{"compound": "clean α-Al₂O₃(0001) surface", "system": "surface Al atom (bonded to 3 O, and to F of the adsorbate; 0.3 Å above the adsorbate-free surface's top heavy atom) beside intact adsorbed ClF3, areal coverage of 0.73 per square nanometer", "method": "r²SCAN ΔSCF on r²SCAN+rVV10 geometries", "remark": "its lab check passed, but had no case like this; at best metastable, as a reacted form is lower", "ΔE_B(Al 2p3/2) relative to the substrate line [eV]": 0.01, "initial-state contribution to the Al 2p3/2 core-level shift relative to the substrate peak [eV]": -0.41, "final-state term of ΔE_B(Al 2p3/2) relative to the substrate peak [eV]": 0.42}
{"compound": "PO* dissociation to O* and P* on γ-TiAl(110) with Al termination", "method": "harmonic transition-state theory on rev-vdW-DF2", "remark": "this method missed its lab check on barriers", "log10 of the forward rate constant in s⁻¹ at 200 °C": 12.7, "log10 of the forward rate constant in s⁻¹ at 300 °C": 12.7, "log10 of the forward rate constant in s⁻¹ at 400 °C": 12.7, "base-10 logarithm of the per-site reverse rate constant in s⁻¹ at 300 °C and unit coverages": -4.8}
{"compound": "amorphous-phase Ga₂O₃", "system": "Ga atom (with a share of the trapped electrons; neighbours O at 1.90, 1.94 and 1.99 Å; nearest metal Ga at 2.46 Å; 1.87 Å from the defect) at an O vacancy (charge 0; the missing O was bonded to 3 Ga; nearest metals Ga at 1.7 Å, Ga at 1.9 Å, Ga at 3.1 Å, Ga at 3.2 Å and Ga at 3.7 Å)", "method": "LAK on r²SCAN geometries", "remark": "such values missed their lab check; a learned potential made the glass; includes a lasting rearrangement of the glass; the sign means little, as η is near 1", "gallium-71 quadrupolar coupling C_Q [MHz]": -27.7, "asymmetry parameter η of the electric field gradient tensor": 0.99}
{"compound": "AlN(0001) surface terminated by NH₂ on three quarters of the top Al and by NH₃ on the remaining quarter", "system": "reaction N-H* + HfCl4 → N-HfCl3* + HCl, A = 1.00 nm² per cell", "method": "r²SCAN+rVV10", "remark": "the polar slab has an unscreened field", "Hf–N separation at the saddle point for the bond that forms [angstrom]": 2.30, "N–H separation at the saddle point for the bond that breaks [angstrom]": 1.54, "Hf–Cl separation at the saddle point for the bond that breaks [angstrom]": 3.63, "lower bound on the magnitude of the imaginary vibrational frequency at the transition state [cm-1]": 380, "ΔE_ZPE of the transition state with respect to the isolated reactants [eV]": -0.09}